NaAl(SO4)2 (space group C2/m) (element: Na, temperature: 600, vacancies: 2) was studied in PET-MAD, by classical dynamics (remark: an upper limit), where its log10 of Na's tracer diffusion coefficient (or its upper limit) at 600 K with 2% of its sites empty, in dynamics under a universal potential equals -7.26 cm²/s and its log10 of Na's ionic conductivity (or its upper limit) at 600 K with 2% of its sites empty, in dynamics under a universal potential equals -2.94 S/cm.